1. Cd1 Cu2 Ge1 Se3 Te1 (Cm, No. 8), -1% uniaxial strain along [010]: r2SCAN (remark: without LO-TO splitting) highest Γ-point phonon frequency 255 1/cm
2. Au1 Mo1 Zr2 (Fm$\bar{3}$m, No. 225): MACE-MPA-0 (machine-learned potential) volume per atom 18.9 Å^3/atom
3. Ru2AgNi (P4mm): PBEsol volume per atom 13.5 Å^3/atom
4. As1 Ca2 Ir3 (R$\bar{3}$m, No. 166): r²SCAN+rVV10 formation energy -0.58 eV/atom
5. rocksalt SnAs (Fm$\bar{3}$m, No. 225), at 4 GPa: LDA mean density of states in a window of roughly ±0.2 eV centred on E$_F$ 0.292 states/eV per atom, mean magnitude of the group velocity on the Fermi surface 15.80 10⁵ m/s
6. TiCoAl2 (P4/mmm): LDA formation energy -0.43 eV/atom
7. As2 Mo1 (P6$_3$/mmc, No. 194), on the lattice of CrAs2: rSCAN mean density of states in a window of roughly ±0.2 eV centred on E$_F$ 0.127 states/eV per atom
8. C3 Nb1 Si2 (Imm2, No. 44): BEEF-vdW formation energy 0.07 eV/atom
9. CaAg2S2 (P-3m1): AFQMC cohesive energy per atom 3.686 eV/atom
10. Al5P2As2Sb (R3m), at 6 GPa: vdW-DF3-opt2 volume per atom 21.7 Å^3/atom
11. K3F2Br (Immm), +4.5% uniaxial strain along [100]: SevenNet-0 (machine-learned potential) strain energy E$_s$ 3.491 meV per atom, stress along the uniaxial loading direction (positive for tension) 0.830 GPa
12. LaZrCo2 (P4/mmm): LDA (remark: doubtful) mean magnitude of the group velocity on the Fermi surface 2.694 10⁵ m/s